bare β-Ga2O3(010), surface Ga atom (bonded to 3 O, and to O of the adsorbate; 0.1 Å below the adsorbate-free surface's top heavy atom) beside intact adsorbed EtOH, coverage 0.73 per nm²; r²SCAN on r²SCAN+rVV10 geometries (remark: the surface is metastable, as it has a lower form); Bader charge of Ga (ground state): 1.88 e; Bader charge of Ga (with the core hole, counting its charge): 2.28 e
4H-SiC, Ga at the Si position adjacent to O at an interstitial site, 4H polytype, charge +1, on the Si site with 4 C at 1.88 to 1.89 Å and the C site with 4 Si at 1.88 to 1.90 Å, atom: Ga with 3 C at 1.93 to 1.97 Å and 1 O at 2.08 Å, part of the defect; r²SCAN; Bader charge of Ga (ground state): 1.30 e
3C-GaP, N at the P position adjacent to O at the P position, charge -1, atom: Ga with 1 O at 2.02 Å, 2 P at 2.43 to 2.46 Å and 1 Ga at 2.62 Å, 2.0 Å from the defect; r²SCAN; Bader charge of Ga (ground state): 0.85 e; change in the Bader charge of Ga (from the perfect crystal): 0.05 e
wurtzite GaN, F at the N position adjacent to Mg at the Ga position, net charge -1 e; r²SCAN; Bader charge of Ga (one atom 2.3 Å from the defect's centre): 1.32 e; Bader charge of Ga (one atom 2.5 Å from the defect's centre, the lower in value of 2 sorts there): 0.92 e; Bader charge of Ga (one atom 2.5 Å from the defect's centre, the higher in value of 2 sorts there): 1.67 e; Bader charge of N (one atom 2.5 Å from the defect's centre): -1.71 e; Bader charge of N (one atom 2.7 Å from the defect's centre): -1.73 e; Bader charge of N (one atom 2.8 Å from the defect's centre): -1.74 e